Calculated properties

Within DFT-r2SCAN, the (001) surface plane of Co-Ag-Cu compound CoAgCu [C2/m, no. 12] (d_slab = 13.5 Å) is found to have a density of states within about 0.2 eV of the Fermi level of 0.502 states/eV per atom, a spin polarisation near the Fermi level of -50.27 % and a largest spin moment on one atom of 1.955 μB.
the V-Mn-Ga compound VMnGa [I4mm, no. 107] was studied in DFT-r2SCAN, where its volume equals 12.5 Å³ per atom.
Within DFT-PBEsol, a neutral La-on-Ga antisite (site 1 of 3) in La-Cu-Ga-Al compound La₂Cu₃Ga₄Al [P4̄m2, no. 115] (supercell size: 30 atoms) is found to have a density of states within about 0.4 eV of the Fermi level of 0.459 states/eV per atom.
the palladium vanadium sulfide Pd₃V₂S₈ [P3̄m1, no. 164] was studied in r2SCAN+D3(BJ), where its volume equals 22.1 Å³ per atom.